Simulation summary

[r2SCAN meta-GGA] Hf₄Ti₂Si₃Ge in Cm: average distance d_avg from Si to the 9 nearest atoms = 2.743 Å, average distance d_avg from Ge to the 9 nearest atoms = 2.676 Å
[r2SCAN meta-GGA] Sr₄Pb₄Si₃Ge in Pm: average distance d_avg from Si to the 9 nearest atoms = 3.238 Å, average distance d_avg from Ge to the 9 nearest atoms = 3.258 Å
[r2SCAN meta-GGA] Ti4Ir4SiGe3 in Pm: average distance d_avg from Si to the 9 nearest atoms = 2.573 Å, average distance d_avg from Ge to the 9 nearest atoms = 2.613 Å
[r2SCAN meta-GGA] Zr₃Si₂Ge in C2/c: average distance d_avg from Si to the 9 nearest atoms = 2.734 Å, average distance d_avg from Ge to the 9 nearest atoms = 2.750 Å